Task: estimate the r²SCAN result for the B dopant occupying Si site 1 in the amorphous Ti0.50Si0.50 contact film on Si (wide sample 4, neighboring atoms: 2 Ti and 4 Si).
Answer: volume expansion caused by the dopant -8.62 Å3, remaining energy difference once the dopant is removed 0.0011 eV and magnitude of the volume change remaining once the dopant is removed 0.094 Å3